{"formula": "O₄Se₄TiY₄", "sg": "C2/m", "case": "conduction-band electrons", "xc": "HSE06 + SOC", "thermoelectric power at 900 K and a carrier density of 1e+18 cm⁻³ [uV/K]": -623, "thermoelectric power at 900 K and a carrier density of 1e+19 cm⁻³ [uV/K]": -453, "thermoelectric power at 900 K and a carrier density of 1e+20 cm⁻³ [uV/K]": -254, "thermoelectric power at 900 K and a carrier density of 1e+21 cm⁻³ [uV/K]": -42}